Simulation summary

[HSE06] NaLiAu2F8 (C2/m): unit-cell edge length a = 9.334 Å, lattice parameter b = 6.593 Å, c = 7.295 Å, density = 5.387 g/cc, average nearest-neighbor distance ⟨dNN⟩ = 1.944 Å, β (conventional cell) = 127.7 deg
[HSE06] Ga2Al2P3Sb (C2), at p = 3 GPa: unit-cell edge length a = 12.43 Å, lattice parameter b = 5.574 Å, c = 5.574 Å, density = 3.925 g/cc, average nearest-neighbor distance ⟨dNN⟩ = 2.377 Å, minimum first-shell coordination distance d_min of Sb = 2.564 Å